Sc3FeSe6 (R-3) by PBEsol -> transverse speed of sound in a polycrystal 2.022 km/s, elastic Debye temperature 240.4 K
indium(II) oxide (Immm) by r2SCAN -> transverse speed of sound in a polycrystal 2.111 km/s, elastic Debye temperature 269.0 K